Calculated properties

We ran r2SCAN+rVV10 with HSE06 band edges on bismuth replacing molybdenum in 3R-molybdenum disulphide (remark: spin-orbit coupling matters here, and is left out; a charge may not be stable; this method missed its lab check) and found that its (−/2−) CTL above the VBM is 1.19 eV and its (−/2−) CTL below the CBM is 0.24 eV.
When interstitial Pt in 1T-HfS2 (space group P-3m1) is calculated with HSE06 (remark: a lower state may be missing; not converged with the cell's size; spin-orbit coupling matters here, and is left out; less sure for a partly filled d or f shell; a charge may not be stable; this method missed its lab check), the (4+/3+) CTL above the VBM is 0.20 eV and the (4+/3+) CTL below the CBM is 1.66 eV.
We ran r2SCAN with HSE06 band edges on phosphorus replacing oxygen in monoclinic gallium(III) oxide (on the 4i site with 3 Ga neighbours at a mean 1.87 Å) (remark: an unsure finite-size correction; the host's gap may be too narrow; this method missed its lab check) and found that its (5+/+) CTL above the VBM is 2.22 eV and its (5+/+) CTL below the CBM is 1.97 eV.
When tungsten replacing beryllium in wurtzite beryllia (space group P6_3mc) is calculated with G0W0@r2SCAN + r2SCAN relaxation energies (remark: spin-orbit coupling matters here, and is left out; less sure for a partly filled d or f shell; the host's gap may be too narrow; not converged with the cell's size; not checked against measurements), the (+/0) CTL above the VBM is 6.66 eV, the (0/−) CTL above the VBM is 7.97 eV and the (−/2−) CTL above the VBM is 8.74 eV.
When boron replacing zinc in zinc-blende ZnS is calculated with DD-RSH-CAM (remark: a charge may not be stable; this method missed its lab check), the (+/0) CTL above the VBM is 3.71 eV, the (+/0) CTL below the CBM is 0.39 eV, the (0/−) CTL above the VBM is 3.79 eV and the (0/−) CTL below the CBM is 0.31 eV.
When fluorine in an interstitial position in ordered Mg0.5Zn0.5Se (space group P-4m2) (an ordered alloy) is calculated with DD-RSH-CAM (remark: a lower state may be missing; this method missed its lab check), the (+/−) CTL above the VBM is 1.15 eV and the (+/−) CTL below the CBM is 2.60 eV.
We ran HSE06 on the nitrogen-vacancy pair (N_C–V_Si) in 3C-silicon carbide (in its lowest form at each charge) (remark: the spin is unsure; not checked against measurements) and found that its (0/−) CTL above the VBM is 1.58 eV, its dε(0/-1)/dP, referenced to the VBM is -6 meV/GPa and its ∂(E_CBM − ε(0/-1))/∂P is 4 meV/GPa.
When the aluminum-nitrogen pair (Al_Si–N_O) in alpha-quartz silicon dioxide (space group P3_221) (in its lowest form at each charge) is calculated with r2SCAN (remark: its two charges lie on unlike sites or axes; not checked against measurements), the (+/0) CTL above the VBM is 0.47 eV.
When the Sc adatom defect in free-standing monolayer MoSe2 (2H phase) is calculated with r2SCAN+rVV10+SOC (remark: the same atoms are lower as another defect; such values missed their lab check), the (+/0) CTL above the VBM is 0.94 eV, the (+/0) CTL below the CBM is 0.52 eV, the defect level ε(+1/0) with respect to the vacuum level is -4.54 eV, the (0/−) CTL above the VBM is 1.65 eV, the (0/−) CTL below the CBM is -0.18 eV and the defect level ε(0/-1) with respect to the vacuum level is -3.83 eV.
When interstitial H in cubic BAs (space group F-43m) (net spin 1 μB at charge 0 and 0 μB at charge -1, in a metastable form at charge 0) is calculated with DD-r2SCAN, the (0/−) CTL above the VBM is 0.67 eV and the (0/−) CTL below the CBM is 1.21 eV.
When an extra Ru atom in amorphous TiSi2O6 (mean over cells' lowest sites) is calculated with DD-PBE0 on r2SCAN geometries (remark: not checked against measurements; a learned potential made the glass; charge or spin leaves the guest in some cells), the (2+/+) CTL above the VBM is 3.88 eV and the (+/0) CTL above the VBM is 5.17 eV.
We ran DD-r2SCAN on Mg on Zn's site next to a vacancy of In in InGaZnO4 (space group P2/m) (with its cations ordered, on the In site with 6 O neighbours at a mean 2.19 Å, net spin 1 μB at charge 0 and 2 μB at charge -1, in a metastable form at charge 0) (remark: the same atoms are lower as another defect; may be a broken-symmetry spin state; the pair isn't bound at some charges) and found that its (0/−) CTL above the VBM is 0.74 eV and its (0/−) CTL below the CBM is 3.34 eV.